Calculated properties

Task: estimate the PBE0-D3(BJ)/SMD//B3LYP-D4 with 12 explicit outer waters result for the displacement of 3 H<sub>2</sub>O from [Zn(H<sub>2</sub>O)<sub>6</sub>]²⁺(aq) by C<sub>5</sub>H<sub>10</sub>NO<sub>2</sub>S⁻(aq) to form [Zn(C<sub>5</sub>H<sub>10</sub>NO<sub>2</sub>S)(H<sub>2</sub>O)<sub>3</sub>]⁺(aq) (ligand, in any protonation state: L-methioninate) (remark: the same calculation in ωB97M-V/SMD missed its lab check; the method's mean absolute error on like measurements is 3.3 log units).
Answer: log10 of the complex formation constant at 25 °C 9.3

Q: What does DLPNO-CCSD(T)/CBS//B3LYP-D4 plus ωB97M-V/SMD solvation with no outer waters give for the aqueous equilibrium [In(H2O)6]³⁺ + C5H8NO2⁻ ⇌ [In(C5H8NO2)(H2O)4]²⁺ + 2 H2O (ligand, in any protonation state: L-prolinate) (remark: the same calculation in ωB97M-V/SMD missed its lab check; the method's mean absolute error on like measurements is 9.5 log units)?
A: The log10 of the complex formation constant at 25 °C is 21.0.

Q: What does PBE0-D3(BJ)/SMD//B3LYP-D4 with no outer waters give for the reaction [Mn(C<sub>2</sub>H<sub>4</sub>NO<sub>2</sub>)(H<sub>2</sub>O)<sub>4</sub>]⁺ + C<sub>2</sub>H<sub>4</sub>NO<sub>2</sub>⁻ ⇌ [Mn(C<sub>2</sub>H<sub>4</sub>NO<sub>2</sub>)<sub>2</sub>(H<sub>2</sub>O)<sub>2</sub>] + 2 H<sub>2</sub>O in aqueous solution (ligand, in any protonation state: glycinate) (remark: the same calculation in ωB97M-V/SMD missed its lab check; the method's mean absolute error on like measurements is 10.0 log units)?
A: The log10 of the complex formation constant at 25 °C is 9.2.

Task: estimate the ωB97M-V/SMD//B3LYP-D4 with no outer waters result for the aqueous equilibrium [Ge(H2O)4]²⁺ + F⁻ ⇌ [GeF(H2O)2]⁺ + 2 H2O (remark: this method missed its lab check; the method's mean absolute error on like measurements is 9.3 log units).
Answer: log10 of the complex formation constant at 25 °C 27.9 and Δ<sub>r</sub>G⦵(25 °C) -159.4 kJ/mol

Task: estimate the PBE0-D3(BJ)/SMD//B3LYP-D4 with no outer waters result for [Fe(C<sub>3</sub>H<sub>4</sub>N<sub>2</sub>)<sub>2</sub>(H<sub>2</sub>O)<sub>4</sub>]³⁺(aq) + C<sub>3</sub>H<sub>4</sub>N<sub>2</sub>(aq) ⇌ [Fe(C<sub>3</sub>H<sub>4</sub>N<sub>2</sub>)<sub>3</sub>(H<sub>2</sub>O)<sub>3</sub>]³⁺(aq) + H<sub>2</sub>O (ligand, in any protonation state: imidazole) (remark: the same calculation in ωB97M-V/SMD missed its lab check; the method's mean absolute error on like measurements is 10.0 log units).
Answer: log10 of the complex formation constant at 25 °C 5.7

Task: estimate the PBE0-D3(BJ)/SMD//B3LYP-D4 with 12 explicit outer waters result for the complexation reaction [Fe(H<sub>2</sub>O)<sub>6</sub>]³⁺ + C<sub>4</sub>H<sub>13</sub>N<sub>3</sub> = [Fe(C<sub>4</sub>H<sub>14</sub>N<sub>3</sub>)(OH)(H<sub>2</sub>O)<sub>3</sub>]³⁺ + 2 H<sub>2</sub>O in water (ligand, in any protonation state: diethylenetriamine) (remark: the same calculation in ωB97M-V/SMD missed its lab check; the method's mean absolute error on like measurements is 3.3 log units).
Answer: log10 of the complex formation constant at 25 °C 16.2

Task: estimate the PBE0-D3(BJ)/SMD//B3LYP-D4 with no outer waters result for the aqueous equilibrium [Cr(C2H3O2)(H2O)5]²⁺ + C2H3O2⁻ ⇌ [Cr(C2H3O2)2(H2O)4]⁺ + H2O (ligand, in any protonation state: acetate) (remark: the same calculation in ωB97M-V/SMD missed its lab check; the method's mean absolute error on like measurements is 10.0 log units).
Answer: log10 of the complex formation constant at 25 °C 12.5

Q: What does LC-ωPBE-D3(BJ)/SMD//B3LYP-D4 with no outer waters give for the aqueous equilibrium [Ag(SO4)(H2O)3]⁻ + SO4²⁻ ⇌ [Ag(SO4)2]³⁻ + 3 H2O (ligand, in any protonation state: sulfate) (remark: the same calculation in ωB97M-V/SMD missed its lab check; the method's mean absolute error on like measurements is 10.4 log units; a structure keeps a stray imaginary mode)?
A: The log10 of the complex formation constant at 25 °C is 3.8.